Calculations on HgPd2Pt2 [Immm, No. 71] with HSE06 yield a formation enthalpy of -0.09 eV atom⁻¹.

With GGA-PBEsol, we obtain for Al4NP3 [Amm2, No. 38] a formation enthalpy of -0.60 eV atom⁻¹.

With N12, we obtain for AsIrSe [P213, No. 198] a formation enthalpy of -0.50 eV atom⁻¹.

With SevenNet-l3i5 (machine-learned potential), we obtain for Al7AsP4Sb2 [P1, No. 1] a formation enthalpy of -0.45 eV atom⁻¹.

With BEEF-vdW, we obtain for Br2Cs2H4K3Na [Amm2, No. 38] a formation enthalpy of -0.77 eV atom⁻¹.

With GGA-PBEsol, we obtain for IrPt3Si2 [P-4m2, No. 115] a formation enthalpy of -0.75 eV atom⁻¹.

With BEEF-vdW, we obtain for AsGeSb3SiZn2 [P1, No. 1] a formation enthalpy of -0.03 eV atom⁻¹.

Calculations on HfMnCuRh [F-43m] with HSE06 yield a formation enthalpy of -0.48 eV atom⁻¹.

With MACE-MPA-0 (machine-learned potential), we obtain for Ca3O8Sn2Sr [Pm, No. 6] a formation enthalpy of -2.60 eV atom⁻¹.

Calculations on MgSeTe4Zn4 [Imm2, No. 44] with LDA yield a formation enthalpy of -0.53 eV atom⁻¹.

With r²SCAN, we obtain for LiAgF2 [R-3m] a formation enthalpy of -2.17 eV atom⁻¹.

With r²SCAN+rVV10, we obtain for Se3Sn2Te [P3m1, No. 156] a formation enthalpy of -0.35 eV atom⁻¹.